Calculated properties

| Formula | Space group | Case | Method | Remark | Result |
|---|---|---|---|---|---|
| Rb3KGa4H4 | Pm | - | DFT-LDA | doubtful: it includes the strain energy of another functional's geometry | ΔE_mix vs. R-3m KGaH and R-3m RbGaH 1.657 meV/atom |
| Sr₂IrO₃ | No. 71 | - | SevenNet-0 (machine-learned potential) | - | lowest optical phonon frequency at Γ (imaginary shown as negative) 82.04 cm^-1 |
| LaYGa₂Al₂ | No. 164 | neutral La interstitial, 24-atom host supercell, chemical potentials taken from the elemental phases | DFT-LDA | doubtful: it includes the strain energy of another functional's geometry | E_form 1.3 eV |
| Sr2Au3Al6 | P-62m | - | r2SCAN meta-GGA | - | cell parameter a 7.927 Å; unit-cell parameter c 4.314 Å; theoretical density 6.564 g/cm3; mean nearest-neighbour distance 2.729 Å; minimum interatomic distance 2.578 Å |
| K2Pt | Fm-3m | (111) surface, 8.6 Å film | r2SCAN meta-GGA | - | specific surface energy 0.2 J m⁻² |
| Ba₂YbReO₆ | No. 225 | Cl-on-O substitution, 1 of 24 replaced | r2SCAN meta-GGA | doubtful: the run may have ended in a false, metastable or unconverged electronic or spin state | electronic DOS in a window of about ±0.4 eV centered on the Fermi energy 0.891 states/eV per atom |
| Zr₃O | - | (10-10)-cut slab, ca. 8 Å thick | DFT-LDA | - | electronic DOS in a window of about ±0.2 eV centered on the Fermi energy 0.808 states/eV per atom |
| YScAsSe | R3m | neutral As vacancy, 28-atom cell | rVV10 | - | electronic DOS in a window of about ±0.4 eV centered on the Fermi energy 0.544 states/eV per atom |